First-principles data

- NaLiTe [Pnma], P substituting for Te, 1 in 8: DFT-PBEsol net spin magnetisation per cell 0.936 μ_B, largest on-site spin moment 0.187 μ_B
- tetragonal Hf8Ti4OsRu3 [#139]: DFT-PBEsol volume 17.9 Å^3/atom
- tetragonal ordered Cs1.5Rb0.5PdH4 [#81]: WC (remark: doubtful: it includes the strain energy of another functional's geometry) Cs2PdH4–Rb2PdH4 mixing energy (P42/mnm endmembers as reference) 1.794 meV atom⁻¹
- MgScPt4Si2 [Amm2], neutral Sc-on-Pt antisite (site 1 of 2), 24-atom cell, from the pure elements: DFT-HSE06 (remark: doubtful: it includes the strain energy of another functional's geometry) ΔEf 1.34 eV
- tetragonal ordered LiIn0.5Ga0.5S2 [#82], Pb replacing Ga, substituted fraction x = 1/4: RS-DDH calculated largest Eg near the Fermi energy 1.196 eV, calculated ε(lowest unoccupied) − ε(highest occupied) 0.000 eV
- SrLaAuGe [F-43m], neutral La vacancy, 32-atom cell: HSEsol DOS near EF (about ±0.4 eV) 0.313 states/eV per atom
- monoclinic CaO4 [#10]: DFT-PBEsol DOS near EF (about ±0.2 eV) 0.881 states/eV per atom, polycrystalline shear modulus in the Voigt-Reuss-Hill approximation 21.25 GPa, Hill Young's modulus EH 55.05 GPa, Hill-averaged Poisson ratio 0.296, longitudinal sound velocity vl (polycrystalline) 5.168 km s⁻¹, aggregate shear-wave velocity VS 2.784 km s⁻¹
- AlInV2O8 [C2/m]: DFT-HSE06 (remark: doubtful) conduction-band effective mass 4.36 m₀
- monoclinic CsBeCl3 [#12]: DFT-HSE06 calculated energy band gap 7.00 eV
- rhombohedral Ti2Si5C7 [#160]: DFT-PBEsol elastic stiffness constant C13 93.69 GPa, elastic stiffness constant C33 418.1 GPa, elastic stiffness constant C44 38.86 GPa, Hill-averaged Poisson ratio 0.311
- triclinic RbAuS2O8 [#2], neutral H interstitial defect, periodic cell with 36 atoms: DFT-HSE06 max. displacement of host atoms 0.332 angstrom
- rhombohedral La2Ru3Co [#166], Ba replacing La, substituted fraction x = 1/8: PET-OMat-S (machine-learned potential) energy of substitution 2.11 eV